monoclinic silver iron fluoride Ag₅Fe₂F₁₂ in C2/m by r2SCAN+U -> Néel temperature 10 K, T_MF 63 K, Weiss temperature -21 K
Cs2SrEuSb2 in P-4m2 by r2SCAN+U -> Néel temperature 14 K, T_MF 28 K, Weiss temperature -30 K, magnon band width 2.1 meV, fastest spin-wave speed 1.3 km s⁻¹
monoclinic titanium vanadium oxide Ti₂V₂O₇ in C2/m by r2SCAN+U -> Néel temperature 25 K, T_MF 51 K, Weiss temperature 25 K, magnon band width 24 meV, fastest spin-wave speed 2.6 km s⁻¹, slowest spin-wave velocity v_sw 0.87 km s⁻¹
tetragonal VInCl₂F in P4/mmm by r2SCAN+U -> Néel temperature 100 K, T_MF 139 K, Weiss temperature -143 K, magnon band width 24 meV, fastest spin-wave speed 10 km s⁻¹